Computed values

- tantalum silicide TaSi₂ (P6₂22, #180), unsupported (101̄1) film with a thickness of 0.78 nm, made, 20 atomic layers, symmetric Si termination, as-cut d_12 = 0.67 Å to the subsurface Si layer: r2SCAN (remark: not checked against measurements) excess energy over the bulk crystal (0 K, surplus atoms referred to diamond Si) 0.493 eV/atom, excess energy per nominal surface area (0 K, surplus atoms referred to diamond Si) 2.13 J/m²
- Cu-Al compound Cu₃Al (Pmmn, #59), freestanding nanowire (growth direction [010], diameter 0.49 nm), a shorter than b, 8 atoms per repeat, as Al₂Cu₆: r2SCAN (remark: not checked against measurements; magnetic here, unlike the bulk, perhaps spuriously) excess energy over the bulk crystal (0 K) 1.119 eV/atom, excess energy per nominal surface area (0 K) 1.82 J/m²
- Ni-Al compound Ni₂Al₃ (P3̄m1, #164), unsupported (112̄0) film with a thickness of 1.4 nm, made, 7-atomic-layer-thick film: PBEsol on rescaled r2SCAN geometries (remark: not checked against measurements) excess energy over the bulk crystal (0 K) 0.227 eV/atom, excess energy per nominal surface area (0 K) 1.89 J/m²
- AuAl2 (Fm-3m), free-standing 0.57 nm diameter [110] nanowire, 6 atoms per repeat, as Al4Au2: r2SCAN (remark: not checked against measurements; partly reconstructed from the ideal cut; magnetic here, unlike the bulk, perhaps spuriously) excess energy over the bulk crystal (0 K) 1.157 eV/atom, excess energy per nominal surface area (0 K) 1.46 J/m²
- cobalt silicide CoSi (P2₁3, #198), freestanding nanowire (growth direction [110], diameter 1.35 nm), 84-atom Co₄₂Si₄₂ repeat unit: PBEsol on rescaled r2SCAN geometries (remark: not checked against measurements) excess energy over the bulk crystal (0 K) 0.542 eV/atom, excess energy per nominal surface area (0 K) 2.77 J/m²
- nickel silicide NiSi (Pnma, #62), freestanding nanowire (growth direction [010], diameter 2.04 nm), 92-atom Ni₄₆Si₄₆ repeat unit: RPBE on rescaled r2SCAN geometries (remark: not checked against measurements) excess energy over the bulk crystal (0 K) 0.270 eV/atom, excess energy per nominal surface area (0 K) 1.80 J/m²
- tantalum carbide TaC (Fm3̄m, #225), unsupported (110) film with a thickness of 0.47 nm, made, 3-atomic-layer-thick film: PBEsol on rescaled r2SCAN geometries (remark: not checked against measurements) excess energy over the bulk crystal (0 K) 1.088 eV/atom, excess energy per nominal surface area (0 K) 3.75 J/m²
- TaN (Fm-3m), free-standing 0.78 nm diameter [110] nanowire, 14 atoms per repeat, as Ta7N7: r2SCAN (remark: not checked against measurements; magnetic here, unlike the bulk, perhaps spuriously) excess energy over the bulk crystal (0 K) 0.669 eV/atom, excess energy per nominal surface area (0 K) 1.97 J/m²
- Al3Ti (I4/mmm), free-standing 2.28 nm thick (112) film, D022 structure, 10 atomic layers: RPBE on rescaled r2SCAN geometries (remark: not checked against measurements) excess energy over the bulk crystal (0 K) 0.121 eV/atom, excess energy per nominal surface area (0 K) 1.39 J/m²
- Ru2Si (Pnma), free-standing 0.8 nm thick (010) film, 4 atomic layers: PBEsol on rescaled r2SCAN geometries (remark: not checked against measurements) excess energy over the bulk crystal (0 K) 0.516 eV/atom, excess energy per nominal surface area (0 K) 2.57 J/m²
- zirconium silicide ZrSi₂ (Cmcm, #63), freestanding nanowire (growth direction [001], diameter 0.59 nm), 6-atom Zr₂Si₄ repeat unit: r2SCAN (remark: not checked against measurements; magnetic here, unlike the bulk, perhaps spuriously) excess energy over the bulk crystal (0 K) 1.144 eV/atom, excess energy per nominal surface area (0 K) 1.62 J/m²
- tantalum silicide Ta₂Si (I4/mcm, #140), freestanding nanowire (growth direction [100], diameter 0.63 nm), 12-atom Ta₈Si₄ repeat unit: RPBE on rescaled r2SCAN geometries (remark: not checked against measurements) excess energy over the bulk crystal (0 K) 1.630 eV/atom, excess energy per nominal surface area (0 K) 2.52 J/m²
- Re (P6₃/mmc, #194), freestanding nanowire (growth direction [0001], diameter 1 nm), periodic cell containing 24 atoms: PBEsol on rescaled r2SCAN geometries (remark: not checked against measurements) excess energy over the bulk crystal (0 K) 1.293 eV/atom, excess energy per nominal surface area (0 K) 3.56 J/m²
- Al-Zr compound Al₃Zr (I4/mmm, #139), unsupported (110) film with a thickness of 0.71 nm, made, D0₂₃ structure, symmetric 5-layer slab ending in Al layers on each face: RPBE on rescaled r2SCAN geometries (remark: not checked against measurements) excess energy over the bulk crystal (0 K, surplus atoms referred to Al metal) 0.358 eV/atom, excess energy per nominal surface area (0 K, surplus atoms referred to Al metal) 1.15 J/m²
- Pd2Al3 (P-3m1), free-standing 0.82 nm diameter [0001] nanowire, 17 atoms per repeat, as Al10Pd7: RPBE on rescaled r2SCAN geometries (remark: not checked against measurements) excess energy over the bulk crystal (0 K, surplus atoms referred to Pd metal) 0.624 eV/atom, excess energy per nominal surface area (0 K, surplus atoms referred to Pd metal) 1.25 J/m²
- Ru-Al compound Ru₂Al₃ (I4/mmm, #139), unsupported (110) film with a thickness of 0.22 nm, made, 1-atom-thick layer: RPBE on rescaled r2SCAN geometries (remark: not checked against measurements) excess energy over the bulk crystal (0 K) 1.478 eV/atom, excess energy per nominal surface area (0 K) 1.86 J/m²
- Rh-Al compound RhAl (Pm3̄m, #221), unsupported (111) film with a thickness of 0.43 nm, made, 5 atomic planes thick, aluminum outermost on each side: r2SCAN (remark: not checked against measurements) excess energy over the bulk crystal (0 K, surplus atoms referred to Al metal) 0.669 eV/atom, excess energy per nominal surface area (0 K, surplus atoms referred to Al metal) 1.75 J/m²
- Os-Al compound Os₂Al₃ (I4/mmm, #139), freestanding nanowire (growth direction [100], diameter 0.47 nm), 4-atom Al₂Os₂ repeat unit: r2SCAN (remark: not checked against measurements; the relaxation wasn't fully converged; magnetic here, unlike the bulk, perhaps spuriously) excess energy over the bulk crystal (0 K, surplus atoms referred to Os metal) 2.207 eV/atom, excess energy per nominal surface area (0 K, surplus atoms referred to Os metal) 3.06 J/m²
- Al3Ir (P63/mmc), free-standing 0.63 nm diameter [0001] nanowire, 16 atoms per repeat, as Al12Ir4: r2SCAN (remark: not checked against measurements; partly reconstructed from the ideal cut) excess energy over the bulk crystal (0 K) 1.068 eV/atom, excess energy per nominal surface area (0 K) 1.78 J/m²
- Rh (Fm3̄m, #225), unsupported (111) film with a thickness of 3.95 nm, made, 18-atomic-layer-thick film: PBEsol on rescaled r2SCAN geometries (remark: not checked against measurements) excess energy over the bulk crystal (0 K) 0.103 eV/atom, excess energy per nominal surface area (0 K) 2.41 J/m²